{"compound": "the gas-phase dissociative ionization e⁻ + SeMe(OtBu) → Se(OtBu)⁺ + CH3 + 2 e⁻", "method": "ωB97M-V//ωB97X-D3(BJ)", "remark": "not checked against measurements", "reaction threshold energy from thermochemistry at 0 K [eV]": 10.71}
{"compound": "Ge(111) surface with each topmost Ge atom bonded to one H atom", "system": "etch step (*Ge)Ge(OH)3 + H2O(g) → *GeH + Ge(OH)4(g) (H2O breaking the last Ge-Ge back bond; once the site has reacted with 2 H2O), 1.25 nm² cell", "method": "r²SCAN+rVV10", "remark": "this method missed its lab check on barriers", "intrinsic activation barrier (referenced to the adsorbed reactants) [eV]": 1.61, "saddle-point energy relative to the separated-reactant asymptote [eV]": 1.11}
{"compound": "interstitial O in amorphous InGaZnO4 of low density (4.75 g/cm³)", "system": "at a site where it rests at charge 0 as a peroxide ion, with O bonded to Ga at 1.90 Å, In at 2.28 Å, and O bonded to Zn at 2.15 Å, In at 2.25 Å, In at 2.26 Å, Fermi level at the conduction band minimum, against ½O2", "method": "hybrid DFT (HSE06)", "remark": "a learned potential made the glass; not checked against measurements, and a related check on crystals missed; a single hole may be bound too weakly; one site in one model; includes a lasting rearrangement of the glass; a lower form of another sort isn't counted", "formation energy at charge -1 [eV]": 0.10}
{"compound": "2H-AlN", "system": "aluminum-site germanium paired with nitrogen-site sulfur, charge 0, atom: S with 3 Al at 2.22 to 2.25 Å and 1 Ge at 2.49 Å, part of the defect", "method": "PBEsol ΔSCF on r²SCAN geometries", "remark": "such values missed their lab check, which had only other elements", "S 2p XPS chemical shift vs. S on the N site (q = +1) [eV]": -0.73}
{"compound": "(110) surface of MgF2", "system": "reaction Mg(SCH3)* + F* → Mg vacancy + MgF(SCH3)(g) at a top Mg atom (originally bonded to 5 F), 1.58 nm² cell", "method": "HSE06-D3(BJ)//r²SCAN+rVV10", "remark": "not checked against measurements", "E_des of the etch product [eV]": 5.43}
{"compound": "rock salt AlN with C on 4.17% of the anion sites and O on 4.17% of the anion sites", "system": "stress-free, Al48C2N44O2 cell", "method": "r²SCAN+rVV10", "unit-cell volume per cation site [Å^3]": 16.54}
{"compound": "ZrN", "space_group": "Fm-3m", "system": "free-standing 1.07 nm diameter [110] nanowire, 24 atoms per repeat, as Zr12N12, 300 K, current along the wire", "method": "DFT (r2SCAN)", "remark": "not checked against measurements; magnetic here, unlike the bulk, perhaps spuriously", "ballistic conductance Gb with EF shifted by -0.2 eV [G₀]": 4.03, "ballistic conductance Gb with EF shifted by -0.1 eV [G₀]": 4.84, "ballistic conductance Gb with EF shifted by +0.1 eV [G₀]": 5.11, "ballistic conductance Gb with EF shifted by +0.2 eV [G₀]": 4.82}
{"compound": "the reaction MoO2Cl2* → MoOCl2* + O* on Si-terminated Mo3Si(110) precovered with 17.7 Mo per nm²", "system": "1.35 nm² cell", "method": "harmonic transition-state theory on RPBE//rev-vdW-DF2", "remark": "the barrier may be far too high, as the path may not begin at the reactant's lowest pose; may be too fast, as any rise to the separated fragments isn't counted", "log10 of the reactive sticking probability at 300 °C": 0.0}
{"compound": "added nickel atom in amorphous SiO2 of low density", "system": "mean over cells' lowest sites", "method": "DFT (r2SCAN)", "remark": "not checked against measurements; the glass is a bond-switching model", "double donor level (1+/2+) above Ev [eV]": 1.31, "donor level (0/1+) above Ev [eV]": 3.86, "acceptor level (1−/0) above Ev [eV]": 4.97}
{"compound": "ordered Hf0.5Zr0.5O2", "space_group": "Pc, No. 7", "system": "hafnium-site magnesium paired with oxygen-site nitrogen, polar orthorhombic phase, Hf and Zr in alternate (001) planes, charge +2, spin 1/2, on the O site with 2 Hf and 1 Zr at a mean 2.11 Å, about C1 symmetry, nucleus: O with 2 Hf at 2.12 to 2.21 Å and 2 Zr at 2.13 to 2.29 Å, 2.56 Å from the atom with the most spin", "method": "hybrid DFT (HSE06)", "oxygen-17 hyperfine interaction tensor eigenvalue closest to zero [MHz]": -2.81, "principal component of A(¹⁷O) with the second-largest magnitude [MHz]": -2.89, "¹⁷O HFC principal value Aii (greatest in magnitude) [MHz]": -11.4, "core spin-polarisation contribution to A_iso(¹⁷O) [MHz]": 1.96}
{"compound": "tetragonal HfSiO4", "space_group": "I4_1/amd, No. 141", "system": "hafnium-site lanthanum paired with hafnium-site titanium, in its lowest form at each charge", "method": "DFT (r2SCAN)", "remark": "not checked against measurements", "lowest eigenvalue of the elastic dipole tensor in charge state -1, with the Fermi level at the VBM (positive for lattice expansion) [eV]": 16.8, "middle of the three eigenvalues of the elastic dipole P, charge state q = -1, Fermi level pinned at the VBM, P > 0 for expansion [eV]": 17.0, "highest elastic dipole principal value for the defect with charge -1, Fermi level at the top of the valence band (expansion positive) [eV]": 20.5}
{"compound": "bare Pd(111) surface", "system": "surface Pd atom (bonded to 9 Pd, and to Mo of the adsorbate; 0.1 Å above the adsorbate-free surface's top heavy atom) beside intact adsorbed MoO2Cl2, coverage 0.95 per nm²", "method": "r²SCAN ΔSCF on r²SCAN+rVV10 geometries", "remark": "its lab check passed, but had no case like this; at best metastable, as a reacted form is lower", "Pd 3d5/2 binding energy (referenced to the Fermi level, calibrated to one measured line) [eV]": 335.78, "XPS chemical shift of Pd 3d5/2 from the substrate component [eV]": 0.70, "initial-state part of BE(Pd 3d5/2) − BE(substrate Pd 3d5/2) [eV]": 0.20, "final-state contribution to the Pd 3d5/2 core-level shift relative to the substrate peak [eV]": 0.50}
{"compound": "amorphous BN (sp²-bonded) containing one interstitial Sc atom", "system": "charge +1, Fermi level at mid-gap, mean over cells' lowest sites", "method": "DD-PBE0 on r²SCAN geometries", "remark": "not checked against measurements; the glass is a bond-switching model; the guest binds to a flaw of the glass in some cells; an electronic state is unsure; the glass settled further in some cells", "E_sol (ref. free Sc atom) [eV]": -7.25}
{"compound": "4-layer GaS with AbbA CaaC AccA CbbC stacking", "system": "sites lettered from the bottom, anions in capitals", "method": "optB86b-vdW", "remark": "not checked against measurements", "vertical distance between the adjacent surface atomic planes of layers 1 and 2, counted from the bottom [Å]": 3.134, "vertical distance between the adjacent surface atomic planes of layers 2 and 3, counted from the bottom [Å]": 3.150, "vertical distance between the adjacent surface atomic planes of layers 3 and 4, counted from the bottom [Å]": 3.134}
{"compound": "amorphous oxide of Ga and Zn in the atomic ratio 2:1", "system": "H atom (neighbours Ga at 1.69 Å (which has 4 O), Ga at 1.76 Å (4 O); nearest O at 2.39 and 2.39 Å) at interstitial H (charge -1; as H on metal; nearest metals Ga at 1.7 Å, Ga at 1.8 Å, Zn at 2.7 Å, Zn at 3.0 Å and Ga at 3.1 Å)", "method": "DFT (r2SCAN)", "remark": "such values missed their lab check, which had only other elements; a learned potential made the glass; usually not the lowest form at this charge", "C_Q (e²qQ/h) of ²H [MHz]": 0.059, "quadrupole asymmetry parameter η": 0.51}
{"compound": "oxygen vacancy with incorporated nitrogen near the interface between amorphous Al2O3 and the amorphous InGa3Zn2O8 beneath it", "system": "0.3 Å into the amorphous InGa3Zn2O8 from interface 1", "method": "HISS", "remark": "one site in one model; the glass itself may hold the carrier; the passivant doesn't stay bonded at the defect; a nearby site is lower; a lower state of another sort isn't counted; includes a wider rearrangement of the stack; an unsure charge correction; its depth differs with its charge; the same calculation in HSE06 missed its lab check", "thermodynamic transition level ε(+5/+4) relative to the valence band maximum of amorphous InGa3Zn2O8 [eV]": 0.82}
{"compound": "amorphous In-Ga-Zn oxide (In:Ga:Zn = 5:1:3)", "system": "In atom (bonded to 5 O; to 6 O without the defect; 3.72 Å from the defect) at interstitial H (charge -1; as a hydroxyl; nearest metals Zn at 2.3 Å, In at 2.6 Å, Ga at 2.8 Å, In at 2.9 Å and Zn at 3.0 Å)", "method": "DFT (r2SCAN)", "remark": "not checked against measurements; a learned potential made the glass; it may ionize in a larger cell; metals trap two of the electrons, and in HSE06 such forms are almost never as stable as charge +1; without the cell's charged background, about 0.2 eV higher per unit of positive charge; with the core hole its sign may differ", "In 1s binding energy shift in the initial-state approximation, relative to the In mean in the pristine film [eV]": 0.06, "initial-state chemical shift of the In 1s XPS binding energy from the same atom's defect-free value [eV]": 0.10}
{"compound": "a-HfO2 with 6.7 surface OH sites per nm²", "system": "band of the antisymmetric Hf-O stretch of OH bonded to two Hf (the higher in wavenumber of 2 such; one mode per cell) at the reacting site after the step O-HfCl3* + H2O → O-HfCl2(OH)* + HCl (earlier: HfCl4 binds at O-H and loses Cl as HCl), 1.2 nm² cell", "method": "r²SCAN+rVV10", "remark": "not checked against measurements; one small patch, and a learned potential made the glass; the product may have lower forms; less sure, as it couples to atoms that were held", "IR band intensity per simulation cell (electric field along the surface normal) [km/mol]": 14}
{"compound": "the aqueous cleavage of the Hf-O bond of Hf(OH)3-OAl(OH)2(H2O) (a cluster model of doped or mixed HfO2) by HF2⁻", "system": "3 further explicit waters, etchant at 1 mol/L, a path on which the metal first binds the new group", "method": "PBE0-D3(BJ)/SMD//B3LYP-D4", "remark": "this method missed its lab check; includes the metal's uptake of water; the metal may hold too few waters; forms with a further bridge, which can be much lower, were left out", "G(reactant complex) − G(separated reactants) at 25 °C [kJ mol⁻¹]": -66.0, "free energy of the Hf–F bond-forming transition state TS1 relative to the isolated reactants at 25 °C [kJ mol⁻¹]": -25.1, "Gibbs free energy of TS2 (Hf–F bond formation) relative to the separated reactants at 25 °C [kJ mol⁻¹]": -58.5}
{"compound": "diamond cubic Si", "space_group": "Fd-3m", "system": "Ga on Si's site next to Sb on Si's site, in its lowest form at each charge", "method": "DD-r²SCAN", "algebraically smallest eigenvalue of Pij, the elastic dipole tensor, in the 0 charge state (positive if the crystal expands) [eV]": 8.3, "middle principal value of the elastic dipole tensor Pij at q = 0 (positive = expands the crystal) [eV]": 8.9, "highest principal component of the elastic dipole tensor, P_max (charge state 0, positive for expansion of the host) [eV]": 8.9}
{"compound": "single Co adatom on Mo(110) with Au in a quarter of its top layer", "method": "r²SCAN+rVV10", "remark": "functionals disagree on its spin; the added element's arrangement is assumed", "minimum adatom–Mo distance in the ground-state adsorption geometry [Å]": 2.40, "perpendicular height over the clean surface's highest atom, in the most favorable site [Å]": 1.36, "Bader charge in the most favourable adsorption site [e]": -0.14, "adatom local spin magnetic moment, magnitude, by Hirshfeld analysis at the energetically most favorable site [μB]": 1.93}
{"compound": "cubic NiSi2", "space_group": "Fm-3m, No. 225", "system": "randomly placed Cu atoms on Si sites, 5.8 per 100 lattice sites, or 9% of the Si sites, atoms at rest, averaged over directions", "method": "r²SCAN + Kubo-Greenwood on PBEsol geometries", "remark": "over 15% unsure, as the sampled cells differ", "ρ_res [μΩ-cm]": 36.3, "ρ_res/c (c = defect concentration) [μΩ cm per % of sites]": 6.3}
{"compound": "S diffusion away from the bulk at the Si-terminated TaSi2(10-12) surface", "system": "1.0 S atoms/nm², from its most stable site up to 2.15 Å deep to that on the surface", "method": "RPBE on rescaled rev-vdW-DF2 geometries", "remark": "not checked against measurements; a host atom moved far off its site; metastable, as a structure with a displaced host atom lies over 1 eV lower; a lower route may have been missed", "overall classical barrier height (ZPE excluded) [eV]": 0.55}
{"compound": "O3/H-diamond(111) adsorption system (one H per top C atom)", "system": "coverage 1.14 per nm², intact", "method": "r²SCAN+rVV10", "remark": "not checked against measurements; the gap nearly closes, so it's sensitive to the cell and method", "E_slab+ads − E_slab − E_ads,free [eV]": -0.63}
{"compound": "a-SiO2 on a-InGaZnO4 (model 2)", "system": "O atom (bonded to 1 Zn at 1.93 Å and 2 In at 2.06 Å; 2.7 Å from the defect's centre; 2.8 Å into the amorphous InGaZnO4 from the interface) at a Ga vacancy with added H (charge -2; 1.1 Å into the amorphous InGaZnO4 from the interface) in a stack", "method": "hybrid DFT (HSE06)", "remark": "one small model of the interface; includes a wider rearrangement of the stack; atoms move off their sites", "q_O (IAO, ground state) [e]": -0.98}
{"compound": "thermal ALD of MoSi2 on Si-terminated hexagonal MoSi2(10-11) from MoO2Cl2, then Si3H8", "system": "doses: 10 Pa for 2 s then 100 Pa for 10 s, with 5 s purges", "method": "a mean-field microkinetic model on rev-vdW-DF2 (worse than guessing on published processes)", "remark": "this model missed its lab check; some by-products' volatility is assumed; saturation is unsure, as dense layers rebuild the surface; no growth of MoSi2, with solid SiO2 favoured; that may be false, as this functional puts deposition too far uphill", "net areal density of Mo atoms added per cycle at 300 °C [atoms/nm²]": 0.00, "net areal density of Si atoms added per cycle at 300 °C [atoms/nm²]": 0.00, "net areal density of Mo atoms added per cycle at 400 °C [atoms/nm²]": 0.00, "net areal density of Si atoms added per cycle at 400 °C [atoms/nm²]": 0.00}
{"compound": "amorphous oxide of In and Ga in the atomic ratio 3:1", "system": "O atom (bonded to 2 In and 1 Ga; 1.99 Å from the defect) at interstitial H (charge -1; as a hydroxyl; nearest metals Ga at 2.3 Å, In at 2.6 Å, In at 2.8 Å, Ga at 3.0 Å and In at 3.3 Å)", "method": "DFT (r2SCAN)", "remark": "such values missed their lab check; a learned potential made the glass; the structure isn't a minimum in HSE06; it may ionize in a larger cell; metals trap two of the electrons, and in HSE06 such forms are almost never as stable as charge +1; includes a lasting rearrangement of the glass", "C_Q(¹⁷O) [MHz]": 5.59, "quadrupole asymmetry parameter η": 0.55}
{"compound": "P42/nmc-phase ZrO2 with 3.12% O-site vacancies left uncompensated", "system": "clamped to the polar phase's (111) plane at +2% biaxial strain, in its own lowest orientation, Zr32O62 cell", "method": "r²SCAN+rVV10", "(σxx + σyy)/2 with z along the plane normal, tensile positive [GPa]": 4.3}
{"compound": "W", "space_group": "Im-3m, No. 229", "system": "ordered alloy with Mg on 1 of 16 W sites, neutral W15Mg cell of symmetry Pm-3m, in tension along [100], other stresses relaxed", "method": "DFT (r2SCAN)", "d(W–W) (most elongated W–W bond, tensile strain ε = 0%) [Å]": 3.199, "d(W–W) (most elongated W–W bond, tensile strain ε = 1%) [Å]": 3.234, "d(W–W) (most elongated W–W bond, tensile strain ε = 2.5%) [Å]": 3.288, "d(W–W) (most elongated W–W bond, tensile strain ε = 5%) [Å]": 3.377, "d(W–W) (most elongated W–W bond, tensile strain ε = 7.5%) [Å]": 3.468, "d(W–W) (most elongated W–W bond, tensile strain ε = 10%) [Å]": 3.558}
{"compound": "Al(CH3)3···Br pre-reaction complex for gas-phase abstraction leading to Al(CH2)(CH3)2 + HBr", "system": "doublet", "method": "ωB97X-D3(BJ)", "C-H internuclear distance for the bond broken in going from reactants to products [Å]": 1.09, "carbon-hydrogen bond order from Mayer analysis for the bond that the reaction breaks": 0.95, "distance between the Br and H atoms that become bonded in the reaction [Å]": 3.42, "MBO of the Br–H bond that forms in the reaction": 0.00}
{"compound": "wurtzite GaN", "space_group": "P6_3mc, No. 186", "system": "gallium-site manganese paired with a missing nitrogen atom, charge +2, spin 3/2, about Cs symmetry, nucleus: Mn with 3 N at 1.90 to 1.91 Å, part of the defect and with the most spin", "method": "DD-PBE0 on HSE06 geometries", "remark": "transition-metal guests' couplings missed their lab check; may be spin-contaminated; the orbital term is left out, and may be large", "isotropic hyperfine constant a of ⁵⁵Mn [MHz]": -12.3, "uniaxial hyperfine parameter b of manganese-55 (defined by A∥ = a + 2b) [MHz]": -19.6}
{"compound": "amorphous HfO2 on monolayer WSe2", "system": "W atom (bonded to 1 H at 2.05 Å and 5 Se at 2.50 to 2.53 Å; bonded to the added H; 3.1 Å into the monolayer WSe2 from the other interface) at a Se vacancy with added 2 H (charge +2; 1.3 Å into the monolayer WSe2 from the interface) in a stack", "method": "HSE06 ΔSCF on HSE06+D3(BJ) geometries", "remark": "atoms' shifts narrowly missed their lab check; one small model of the interface", "ΔEB(W 4f) relative to the same atom in the defect-free system [eV]": 0.64}